Rh$_2$ZnIn$_2$(100) surface (space group P4/mbm), slab thickness = 13.0 Å
functional: r²SCAN
density of states within about 0.2 eV of the Fermi level: 0.448 states/eV per atom

Sc$_2$SiSe(11$\bar{2}$0) surface (space group R$\bar{3}$m), slab thickness = 7.6 Å
functional: r²SCAN
density of states within about 0.2 eV of the Fermi level: 0.306 states/eV per atom

MoPtPd, slab cut parallel to the (110) plane, ~11 Å thick, indexed on the ordered crystal's axes
functional: r²SCAN
density of states within about 0.2 eV of the Fermi level: 0.826 states/eV per atom

NiSn(10$\bar{1}$0) surface (space group P6$_3$/mmc), slab thickness = 13.6 Å
functional: HSE
density of states within about 0.2 eV of the Fermi level: 0.436 states/eV per atom